Simulation summary

We ran DFT (r2SCAN) on the point defect P_Si in Si2N2O (space group Cmc2_1, #36) (in the q = -1 charge state) and found that its net Bader charge of one oxygen atom located 1.5 Å from the centre of the defect is -1.59 e, its ⟨q_Bader⟩ over 2 N atoms at 1.6 Å from the defect centre is -2.20 e, its net Bader charge of one nitrogen atom located 2.4 Å from the centre of the defect is -2.21 e, its ⟨q_Bader⟩ over 2 Si atoms at 2.8 Å from the defect centre is 3.12 e, its ⟨q_Bader⟩ over 3 Si atoms at 3.0 Å from the defect centre is 3.12 e and its net Bader charge of one nitrogen atom located 3.0 Å from the centre of the defect is -2.29 e.
When a C_Si-V_Si pair in α-quartz SiO2 (in the q = 0 charge state) is calculated with DFT (r2SCAN), the O QTAIM charge (single atom, 1.5 Å from the defect centre, lower-valued of 2 site types there) is -0.46 e, the Bader charge on a single O atom at 1.5 Å from the defect centre, the higher of 2 distinct values there is -0.04 e, the net Bader charge of one oxygen atom located 1.7 Å from the centre of the defect is -1.59 e, the net Bader charge of one oxygen atom located 1.8 Å from the centre of the defect is -0.84 e, the net Bader charge of one silicon atom located 2.6 Å from the centre of the defect is 3.22 e and the net Bader charge of one silicon atom located 2.9 Å from the centre of the defect is 3.22 e.
When a surface O atom (bonded to 3 Al, and to Si of the adsorbate; 0.1 Å above the adsorbate-free surface's top heavy atom) beside the adsorbed product of the step SiMe3(NMe2) → SiMe3* + NMe2* on pristine (0001) facet of α-phase Al2O3 (θ = 0.73 nm⁻²) is calculated with r²SCAN on r²SCAN+rVV10 geometries (remark: the product may have lower forms), the ground-state Bader charge of O is -1.68 e and the net Bader charge of the core-ionized oxygen atom, core-hole charge included is -0.98 e.
We ran DFT (r2SCAN) on the point defect Nb_Hf in monoclinic HfO2 (space group P2_1/c, #14) (charge +1, atom: O with 1 Nb at 1.93 Å and 2 Hf at 2.13 to 2.21 Å, 1.9 Å from the defect) and found that its ground-state Bader charge of O is -1.22 e and its change in O Bader charge relative to the perfect crystal is 0.07 e.
We ran DFT (r2SCAN) on a V_Si-H_i pair in HfSiO4 (space group I4_1/amd, #141) (charge -3, atom: O with 2 Hf at 1.92 to 2.01 Å, 1.7 Å from the defect) and found that its ground-state Bader charge of O is -1.20 e and its change in O Bader charge relative to the perfect crystal is 0.28 e.
We ran r²SCAN on r²SCAN+rVV10 geometries on a surface O atom (bonded to H and 3 La; 0.2 Å below the adsorbate-free surface's top heavy atom) beside the adsorbed product of the step O-H* + MoO2Cl2 → O-MoO2Cl* + HCl on hydroxylated hexagonal La2O3(0001) (10.0 OH/nm²) (θ = 0.83 nm⁻²) (remark: one of several forms of this termination; the surface is metastable, as it has a lower form; the product may have lower forms; a little less sure, as it converged slowly) and found that its net Bader charge of the core-ionized oxygen atom, core-hole charge included is -0.86 e.
We ran r²SCAN on r²SCAN+rVV10 geometries on a surface O atom (bonded to H, and to C of the adsorbate; donating an H bond to O; 1.2 Å above the adsorbate-free surface's top heavy atom) beside reacted CO2 (turned into CHO3 (with OH from the slab, on In and Zn)) on non-crystalline InGaZnO4 carrying 6.9 OH per nm² of surface (θ = 0.86 nm⁻²) (remark: one small patch, and a learned potential made the glass; the surface is metastable, as it has a lower form; other products may be lower) and found that its ground-state Bader charge of O is -1.25 e and its net Bader charge of the core-ionized oxygen atom, core-hole charge included is -0.73 e.
When a V_O-V_Zn pair in ZnO (in the q = 0 charge state) is calculated with DFT (r2SCAN), the ⟨q_Bader⟩ over 2 O atoms at 2.6 Å from the defect centre is -1.24 e, the net Bader charge of one oxygen atom located 2.7 Å from the centre of the defect is -1.24 e, the ⟨q_Bader⟩ over 3 Zn atoms at 2.9 Å from the defect centre is 1.21 e, the net Bader charge of one zinc atom located 3.1 Å from the centre of the defect is 1.28 e, the ⟨q_Bader⟩ over 2 Zn atoms at 3.3 Å from the defect centre is 1.27 e and the net Bader charge of one zinc atom located 3.4 Å from the centre of the defect is 1.27 e.
We ran r²SCAN on r²SCAN+rVV10 geometries on an O atom (bonded to C, and to 2 Mo of the surface) of intact adsorbed MeCHO on bare Mo(110) (coverage 0.89 per nm²) and found that its ground-state Bader charge of O is -1.12 e, its net Bader charge of the core-ionized oxygen atom, core-hole charge included is -0.74 e and its core-hole-induced increase in the adsorbate's Bader electron count (overestimates CT) is 0.63.
When an O atom (bonded to 4 Hf at 2.09 to 2.50 Å; 4.6 Å into the monoclinic HfO2(010) from the electrode's outer plane) in a stack of TiN(001)/m-HfO2(010)/TiN(001) stack with 3.7 extra O atoms per nm² is calculated with DFT (r2SCAN) (remark: one small model of the interface), the ground-state Bader charge of O is -1.38 e and the number of extra electrons on the core-ionised atom in bands within approximately 1 eV of the Fermi level is 0.00.
We ran r²SCAN on r²SCAN+rVV10 geometries on an O atom (in C8H10O2Ru; bonded to C, and to 3 Ta of the surface; one of 2 alike) of the adsorbed product of the step Ru(dmbd)(CO)3 → Ru(dmbd)(CO)2* + CO* (dmbd = 2,3-dimethylbutadiene) on adsorbate-free Ta(110) (θ = 0.81 nm⁻²) (remark: the product may have lower forms) and found that its ground-state Bader charge of O is -1.22 e, its net Bader charge of the core-ionized oxygen atom, core-hole charge included is -0.79 e, its core-hole-induced increase in the adsorbate's Bader electron count (overestimates CT) is 0.75 and its highest minus lowest initial-state O 1s core-level shift (CLS) among like atoms is 0.08 eV.
When a surface O atom (bonded to H and Al; accepting an H bond from O, donating an H bond to Cl; level with the adsorbate-free surface's top heavy atom) beside intact adsorbed HfCl4 on (0001) face of AlN with three quarters of its outermost aluminum atoms bound to OH and the remainder to H2O (θ = 1.00 nm⁻²) is calculated with r²SCAN on r²SCAN+rVV10 geometries (remark: the slab has an unscreened polarization field; the surface is metastable, as it has a lower form; at best metastable, as a reacted form is lower; a bond of the surface opens), the ground-state Bader charge of O is -1.46 e and the net Bader charge of the core-ionized oxygen atom, core-hole charge included is -0.89 e.
We ran DFT (r2SCAN) on the point defect V_O in bixbyite In2O3 (space group Ia-3, #206) (in the q = 0 charge state) (remark: this charge is never the stable one in HSE06; the vacancy's electrons may be shared out unevenly) and found that its ⟨q_Bader⟩ over 4 O atoms at 3.3 Å from the defect centre is -1.28 e, its ⟨q_Bader⟩ over 2 O atoms at 3.6 Å from the defect centre is -1.28 e and its net Bader charge of one oxygen atom located 3.8 Å from the centre of the defect is -1.29 e.
When an O atom (bonded to C and Si) of intact adsorbed Si(OEt)4 on adsorbate-free Rh(111) (θ = 1.01 nm⁻²) is calculated with r²SCAN on r²SCAN+rVV10 geometries, the ground-state Bader charge of O is -1.39 e.
We ran DFT (r2SCAN) on an O atom (bonded to 1 Si at 1.58 Å and 1 Ru at 2.00 Å with an angle of 119°; 2.0 Å into the amorphous SiO2 from the electrode's outer plane) in a stack of Ru(0001)/a-SiO2/Ru(0001) stack with 1.1 extra O atoms per nm² (remark: one small model of the interface) and found that its ground-state Bader charge of O is -1.43 e and its number of extra electrons on the core-ionised atom in bands within approximately 1 eV of the Fermi level is -0.02.
When Si on Hf's site next to interstitial O in HfZrO4 (space group Pc) (polar orthorhombic phase, Hf and Zr in alternate (001) planes, charge +2, on the O site with 2 Hf at 2.13 to 2.25 Å and 2 Zr at 2.13 to 2.26 Å) is calculated with DFT (r2SCAN), the net Bader charge of one oxygen atom located 4.6 Å from the centre of the defect is -1.33 e and the net Bader charge of one zirconium atom located 5.0 Å from the centre of the defect is 2.69 e.